{"formula": "gaseous BMe2(NHtBu)", "case": "name: (tert-butylamino)dimethylborane", "xc": "r²SCAN-D4//ωB97X-D3(BJ)", "remark": "this method's mean absolute error is over its lab check's limit", "vertical ionisation energy (VIE) [eV]": 8.97}
{"formula": "gaseous ReH2", "case": "name: rhenium dihydride", "xc": "r²SCAN-D4//ωB97X-D3(BJ)", "remark": "not checked against measurements; a ground state's spin is unsure", "vertical ionisation energy (VIE) [eV]": 8.75, "adiabatic ionization energy [eV]": 7.51, "EA (vertical) [eV]": 1.13, "adiabatic EA [eV]": 1.16}
{"formula": "gaseous FeCl2(CO)2", "case": "name: dicarbonyldichloroiron", "xc": "B2GP-PLYP-D3(BJ)//ωB97X-D3(BJ)", "remark": "not checked against measurements", "vertical ionisation energy (VIE) [eV]": 9.23}
{"formula": "gaseous ZrHF3", "case": "name: trifluorohydridozirconium", "xc": "r²SCAN-D4//ωB97X-D3(BJ)", "remark": "not checked against measurements", "vertical ionisation energy (VIE) [eV]": 11.42, "adiabatic ionization energy [eV]": 10.55, "adiabatic EA [eV]": 0.56, "VDE (anion) [eV]": 1.47}
{"formula": "gaseous MgCp2", "case": "name: bis(cyclopentadienyl)magnesium", "xc": "PBE0-D3(BJ)//ωB97X-D3(BJ)", "remark": "not checked against measurements", "vertical ionisation energy (VIE) [eV]": 7.92, "adiabatic ionization energy [eV]": 7.80}
{"formula": "gaseous SbH2(SH)", "case": "name: dihydrido(sulfanyl)antimony", "xc": "PBE0-D3(BJ)//ωB97X-D3(BJ)", "remark": "not checked against measurements", "vertical ionisation energy (VIE) [eV]": 9.46, "adiabatic ionization energy [eV]": 8.87, "adiabatic EA [eV]": 0.53, "VDE (anion) [eV]": 1.28}
{"formula": "gaseous GeCl2(NH3)", "case": "name: amminedichlorogermanium", "xc": "B2GP-PLYP-D3(BJ)//ωB97X-D3(BJ)", "remark": "not checked against measurements", "vertical ionisation energy (VIE) [eV]": 9.24, "adiabatic ionization energy [eV]": 8.61, "adiabatic electron affinity for forming the anion as weakly bound fragments [eV]": 0.82, "negative-ion vertical detachment energy (ion made up of loosely held fragments) [eV]": 1.88}
{"formula": "gaseous MoCpCl", "case": "name: chloro(cyclopentadienyl)molybdenum", "xc": "B2GP-PLYP-D3(BJ)//ωB97X-D3(BJ)", "remark": "not checked against measurements", "vertical ionisation energy (VIE) [eV]": 6.78, "adiabatic ionization energy [eV]": 6.59, "EA (vertical) [eV]": 0.94, "adiabatic EA [eV]": 0.99, "VDE (anion) [eV]": 0.98}